the abstraction reaction IrH(CO)4 + CH3 → Ir(CO)4 + CH4 in the gas phase was studied in transition-state theory with Eckart tunneling on PW6B95-D3(BJ)//ωB97X-D3(BJ) (remark: not checked against measurements; strong spin-orbit coupling is left out), where its decadic logarithm of the reaction rate constant in cm³ per molecule per second at 100 °C in the high-pressure limit equals -12.8, its decadic logarithm of the reaction rate constant in cm³ per molecule per second at 200 °C in the high-pressure limit equals -12.8, its decadic logarithm of the reaction rate constant in cm³ per molecule per second at 300 °C in the high-pressure limit equals -12.7 and its decadic logarithm of the reaction rate constant in cm³ per molecule per second at 400 °C in the high-pressure limit equals -12.7.
A substitutional zirconium impurity at the gallium site in α-Ga2O3 [#167] (+1 charge state, 1 × 10²⁰ defects per cm³, excluding scattering by free carriers, isotropic average) was studied in PBEsol (partly with r2SCAN force constants) + T-matrix and Boltzmann transport (remark: the same calculation in r2SCAN missed its lab check on dopants that give free carriers; the defect's scattering is probably a little low), where its LTC at 300 K with the defect modelled solely by changes in interatomic force constants equals 14.3 W m-1 K-1.
the gas-phase ion-pair formation e⁻ + ReF5 → ReF4⁺ + F⁻ + e⁻ was studied in r2SCAN-D4//ωB97X-D3(BJ) (remark: not checked against measurements), where its thermodynamic energy threshold E_thr at 0 K equals 10.53 eV.
Within r2SCAN on r2SCAN+rVV10 geometries, a C atom (in C5H4; bonded to 2 C, and to 3 Ru of the surface) of the adsorbed product of the step C5H5* → C5H4* + H* (earlier: Cp is adsorbed alone) on bare Ru(0001) (coverage 0.99 per nm²) (remark: the product may have lower forms) is found to have a net Bader charge of the carbon atom in the ground state of -0.28 e, a Bader atomic charge q(C) in the core-hole final state, hole charge counted of -1.01 e and a ΔN_Bader of the adsorbate (core-hole state minus ground state, overestimates charge transfer) of 0.98.